When NiV2Si2 (P4/mbm) is calculated with r2SCAN (remark: doubtful: two programs disagree under PBEsol), the extinction coefficient at 589 nm is 3.102.
We ran r2SCAN on Hg3S2Se (P-4m2) (remark: doubtful: two programs disagree under PBEsol) and found that its extinction coefficient at 589 nm is 0.778.
When Ag2Bi2ZrO4Se2 (I4/mmm) (-1.5% (001) biaxial strain) is calculated with r2SCAN (remark: doubtful), the extinction coefficient at 589 nm is 0.862.
When InGa3AsSb3 (Amm2) is calculated with PBEsol (remark: doubtful), the extinction coefficient at 589 nm is 1.823.